DFT results

Co3NiRh2 (C2/m) (ε_[001] = +1%, uniaxial) was studied in DFT-LDA, where its total magnetic moment per atom equals 1.05 μB per atom.

Within PBEsol+SOC, Cu2Ni5Pd (I4/mmm) is found to have a total magnetic moment per atom of 0.35 μB per atom.

Co2P2O7 (cobalt(II) pyrophosphate) (C2/m) was studied in PBEsol+SOC, where its total magnetic moment per atom equals 0.54 μB per atom.

Co4Cu5 (I4/mmm) was studied in r²SCAN (remark: doubtful: the cell isn't fully relaxed), where its total magnetic moment per atom equals 0.84 μB per atom.

MnTeF (P3m1) (on the lattice of MnSeF) was studied in LDA (VWN), where its total magnetic moment per atom equals 1.40 μB per atom.

Ca3O4V (Cmmm) was studied in HSE (remark: not the ground state), where its total magnetic moment per atom equals 0.38 μB per atom.

Pd5PtV2 (I4/mmm) was studied in SCAN, where its total magnetic moment per atom equals 0.31 μB per atom.

Ba2HfMnO6 (Fm-3m) was studied in MN15-L (remark: not the ground state), where its total magnetic moment per atom equals 0.30 μB per atom.

Within optB88-vdW, FeRuY2Zn (Imm2) is found to have a total magnetic moment per atom of 0.33 μB per atom.

Within PBEsol+SOC, EuHO (R-3m) (biaxial ε_∥ = -1.5%, (0001) plane) is found to have a total magnetic moment per atom of 1.99 μB per atom.

PtS6VZr (P3m1) (in the HfZrPtS6 lattice) was studied in GGA-PBEsol, where its total magnetic moment per atom equals 0.12 μB per atom.

Within optPBE-vdW, AuCuDy2 (Fm-3m) is found to have a total magnetic moment per atom of 2.32 μB per atom.

Within vdW-DF-cx, CoNiAgIr (Pmm2) (-1% uniaxial strain along [010]) is found to have a total magnetic moment per atom of 0.66 μB per atom.

NiPd2 (I4/mmm) (ε_[001] = +2%, uniaxial) was studied in BLYP, where its total magnetic moment per atom equals 0.45 μB per atom.

F6FeIn (P-1) was studied in PBEsol+U, where its total magnetic moment per atom equals 0.00 μB per atom.

FeMgNNi2 (P4/mmm) was studied in vdW-DF-C09, where its total magnetic moment per atom equals 0.38 μB per atom.